Simulation summary

At the r2SCAN level, an ordered alloy with B on 1 of 32 Si sites in Si (space group Fd-3m) (neutral Si31B cell of symmetry I-43m, in tension along [111], other stresses relaxed) shows a true tensile stress (at 1% tensile strain) of 1.78 GPa, a true tensile stress (at 2.5% tensile strain) of 4.44 GPa, a true tensile stress (at 5% tensile strain) of 8.70 GPa, a true tensile stress (at 7.5% tensile strain) of 12.7 GPa, a true tensile stress (at 10% tensile strain) of 16.2 GPa and a true tensile stress (at 12.5% tensile strain) of 19.0 GPa.
At the RPBE level, an ordered alloy with carbon at a site fraction x = 1/8 on the nitrogen sublattice of AlN (space group #186) (wurtzite structure, neutral Al8N7C cell of symmetry Cm, in tension along [0001], other stresses relaxed) (remark: the cell distorts with no load, and only one orientation of that was followed) shows a true tensile stress (at 14.2% tensile strain) of 33.7 GPa, a true tensile stress (at 15% tensile strain) of 33.7 GPa, a true tensile stress (at 15.6% tensile strain) of 33.2 GPa and a true tensile stress (at 16.2% tensile strain) of 32.3 GPa.